Within DFT-r2SCAN, ordered PdSe0.5S0.5 (space group P-4m2) is found to have a mass per unit volume of 6.62 g cm⁻³, a decomposition energy (negative if stable) of 35 meV per atom, a cohesive energy (E_coh) of 3.82 eV atom⁻¹ and a Fermi-level density of states of 0.15 per eV per atom. Within r2SCAN+rVV10, RePd3 (space group C2/m) is found to have a mass per unit volume of 14.40 g cm⁻³, a decomposition energy (negative if stable) of 46 meV per atom, a cohesive energy (E_coh) of 5.31 eV atom⁻¹ and a Fermi-level density of states of 0.86 per eV per atom. Within r2SCAN+rVV10, NaHf3S6 (space group P-3m1) is found to have a mass per unit volume of 5.91 g cm⁻³, a decomposition energy (negative if stable) of 26 meV per atom, a cohesive energy (E_coh) of 5.72 eV atom⁻¹ and a Fermi-level density of states of 0.28 per eV per atom. Cu1 Gd1 Si2 (space group Cmcm) was studied in DFT-r2SCAN, where its mass per unit volume equals 6.74 g cm⁻³, its decomposition energy (negative if stable) equals 38 meV per atom, its cohesive energy (E_coh) equals 4.92 eV atom⁻¹ and its Fermi-level density of states equals 0.21 per eV per atom. Within DFT-r2SCAN, Ti5Si2C3 (space group R-3m) is found to have a mass per unit volume of 4.46 g cm⁻³, a decomposition energy (negative if stable) of 13 meV per atom, a cohesive energy (E_coh) of 6.46 eV atom⁻¹ and a Fermi-level density of states of 0.28 per eV per atom. Within r2SCAN+rVV10, Sb1 Te4 Th5 (space group P4/mmm) is found to have a mass per unit volume of 10.47 g cm⁻³, a decomposition energy (negative if stable) of 13 meV per atom, a cohesive energy (E_coh) of 5.68 eV atom⁻¹ and a Fermi-level density of states of 0.49 per eV per atom. Within r2SCAN+rVV10, La2 O1 Se2 (space group P21/c) is found to have a mass per unit volume of 6.13 g cm⁻³, a decomposition energy (negative if stable) of 0 meV per atom and a cohesive energy (E_coh) of 6.23 eV atom⁻¹. LaZnPO (space group P4/nmm) was studied in DFT-r2SCAN, where its mass per unit volume equals 5.75 g cm⁻³, its decomposition energy (negative if stable) equals -111 meV per atom and its cohesive energy (E_coh) equals 5.00 eV atom⁻¹. Ba1 Bi1 Lu1 O6 Sr1 (space group Pc) was studied in DFT-r2SCAN, where its mass per unit volume equals 7.79 g cm⁻³, its decomposition energy (negative if stable) equals 12 meV per atom and its cohesive energy (E_coh) equals 5.41 eV atom⁻¹. Within DFT-r2SCAN, Ge1 Pt1 Se1 (space group Pca21) is found to have a mass per unit volume of 10.33 g cm⁻³, a decomposition energy (negative if stable) of -187 meV per atom and a cohesive energy (E_coh) of 4.65 eV atom⁻¹. Experiment gives it a density of 10.52 g/cm³ (orthorhombic, X-ray density). Within DFT-r2SCAN, La1 Te2 (space group Pma2) is found to have a mass per unit volume of 6.69 g cm⁻³, a decomposition energy (negative if stable) of -6 meV per atom, a cohesive energy (E_coh) of 4.45 eV atom⁻¹ and a Fermi-level density of states of 0.05 per eV per atom. When La1 Te2 (Fe2As structure, P4/nmm) is measured, the density is 6.82 g/cm³. K2 S3 (space group Cmc21) was studied in r2SCAN+rVV10, where its mass per unit volume equals 2.20 g cm⁻³, its decomposition energy (negative if stable) equals -35 meV per atom and its cohesive energy (E_coh) equals 3.19 eV atom⁻¹. When it is measured, the density is 2.12 g/cm³ (directly measured, not X-ray density). Within DFT-r2SCAN, Be1 Cd1 O2 (space group I-42d) is found to have a mass per unit volume of 6.15 g cm⁻³, a decomposition energy (negative if stable) of 108 meV per atom and a cohesive energy (E_coh) of 4.65 eV atom⁻¹. Al7 B1 N8 (space group Cm) was studied in DFT-HSE06, where its mass per unit volume equals 3.31 g cm⁻³ and its decomposition energy (negative if stable) equals 136 meV per atom. ordered AlSb0.125As0.875 (space group F-43m) was studied in DFT-r2SCAN, where its mass per unit volume equals 3.78 g cm⁻³, its decomposition energy (negative if stable) equals 20 meV per atom and its cohesive energy (E_coh) equals 3.77 eV atom⁻¹. Within r2SCAN0, Ba2 Ho1 Nb1 O6 (space group Fm-3m) is found to have a mass per unit volume of 7.06 g cm⁻³ and a decomposition energy (negative if stable) of -76 meV per atom. Ca3 In1 N3 (space group P63/m) was studied in DFT-r2SCAN, where its mass per unit volume equals 3.82 g cm⁻³, its decomposition energy (negative if stable) equals 76 meV per atom and its cohesive energy (E_coh) equals 4.02 eV atom⁻¹. Within DFT-r2SCAN, Ag2 Au3 Ba1 (space group Cmcm) is found to have a mass per unit volume of 11.01 g cm⁻³, a decomposition energy (negative if stable) of 39 meV per atom, a cohesive energy (E_coh) of 3.41 eV atom⁻¹ and a Fermi-level density of states of 0.34 per eV per atom. Within DFT-r2SCAN, Au3 Ni1 Sc4 (space group P4/mmm) is found to have a mass per unit volume of 9.34 g cm⁻³, a decomposition energy (negative if stable) of 17 meV per atom, a cohesive energy (E_coh) of 4.63 eV atom⁻¹ and a Fermi-level density of states of 0.63 per eV per atom. Bi2 In1 Te4 (space group R-3m) was studied in optB86b-vdW, where its mass per unit volume equals 7.45 g cm⁻³, its decomposition energy (negative if stable) equals 14 meV per atom and its Fermi-level density of states equals 0.57 per eV per atom. Al1 Cu1 Pt2 (space group P4/mmm) was studied in DFT-r2SCAN, where its mass per unit volume equals 14.53 g cm⁻³, its decomposition energy (negative if stable) equals 13 meV per atom, its cohesive energy (E_coh) equals 5.45 eV atom⁻¹ and its Fermi-level density of states equals 0.19 per eV per atom. BiMnO3 (space group Pnma) was studied in DFT-r2SCAN, where its mass per unit volume equals 8.73 g cm⁻³, its decomposition energy (negative if stable) equals 47 meV per atom, its cohesive energy (E_coh) equals 4.47 eV atom⁻¹ and its Fermi-level density of states equals 0.14 per eV per atom. Experimentally, BiMnO3 (perovskite) has a density of 8.43 g/cm³ (from unit-cell volume). Within DFT-PBEsol, YNiC2 (space group Amm2) is found to have a mass per unit volume of 6.03 g cm⁻³, a decomposition energy (negative if stable) of -69 meV per atom and a Fermi-level density of states of 0.30 per eV per atom. Within DFT-r2SCAN, Al1 Nb1 Pd2 (space group Fm-3m) is found to have a mass per unit volume of 8.80 g cm⁻³, a decomposition energy (negative if stable) of 146 meV per atom, a cohesive energy (E_coh) of 5.04 eV atom⁻¹ and a Fermi-level density of states of 0.55 per eV per atom. Ge1 Ti2 Zr1 (space group I-4) was studied in DFT-r2SCAN, where its mass per unit volume equals 5.86 g cm⁻³, its decomposition energy (negative if stable) equals 137 meV per atom, its cohesive energy (E_coh) equals 5.22 eV atom⁻¹ and its Fermi-level density of states equals 0.83 per eV per atom. Within DFT-r2SCAN, BaRu2O6 (space group P-31m) is found to have a mass per unit volume of 5.38 g cm⁻³, a decomposition energy (negative if stable) of -34 meV per atom and a cohesive energy (E_coh) of 5.19 eV atom⁻¹. AgIn5S8 (space group F-43m) was studied in r2SCAN+rVV10, where its mass per unit volume equals 4.90 g cm⁻³, its decomposition energy (negative if stable) equals -21 meV per atom and its cohesive energy (E_coh) equals 3.66 eV atom⁻¹. Measurements on AgIn5S8 (spinel, Fd-3m) find a density of 4.85 g/cm³ (experimental, not X-ray). Within DFT-r2SCAN, Zr3SnO (space group Cmcm) is found to have a mass per unit volume of 7.45 g cm⁻³, a decomposition energy (negative if stable) of 98 meV per atom, a cohesive energy (E_coh) of 6.05 eV atom⁻¹ and a Fermi-level density of states of 0.56 per eV per atom. Within DFT-r2SCAN, Co4 Fe1 Ni4 (space group I4/mmm) is found to have a mass per unit volume of 9.05 g cm⁻³, a decomposition energy (negative if stable) of 51 meV per atom, a cohesive energy (E_coh) of 4.70 eV atom⁻¹ and a Fermi-level density of states of 0.96 per eV per atom. Sb1 Se3 Y4 (space group I4/mmm) was studied in DFT-r2SCAN, where its mass per unit volume equals 5.82 g cm⁻³, its decomposition energy (negative if stable) equals 15 meV per atom, its cohesive energy (E_coh) equals 5.18 eV atom⁻¹ and its Fermi-level density of states equals 0.46 per eV per atom. Lu1 N2 Nb1 (space group P63/mmc) was studied in rev-vdW-DF2, where its mass per unit volume equals 10.56 g cm⁻³ and its decomposition energy (negative if stable) equals -53 meV per atom. Ag2Al2Te3S (space group C2) was studied in r2SCAN+rVV10, where its mass per unit volume equals 5.14 g cm⁻³, its decomposition energy (negative if stable) equals 37 meV per atom and its cohesive energy (E_coh) equals 3.54 eV atom⁻¹.